α-alumina, (0001) surface, 8.7 Å slab / LDA (remark: doubtful: it includes the strain energy of another functional's geometry) / surface energy: 2.2 J/m2; vs measured: Al2O3 (R-3c): mean surface energy = 1 J/m² (from equilibrium with liquid nickel, sessile drop)
tetragonal Cu<sub>2</sub>STe in P4mm, #99 / LDA (remark: doubtful: it includes the strain energy of another functional's geometry) / formation energy: -0.1 eV/atom
In2Ga2AsSb3 in P1, Ti substituting for Ga (next to 4 Sb), 1 in 8 / r2SCAN / lattice constant a: 4.434 Å / lattice constant b: 7.662 Å / lattice constant c: 7.626 Å / mean distance from the doped site to its 4 nearest neighbours: 2.706 Å / change in volume per atom: 0.641 %
GeSSe in Cc, Sb substituting for Se, 25% Sb / PW91 / computed widest gap near the Fermi level: 0.249 eV / computed gap between filled and empty levels: 0.000 eV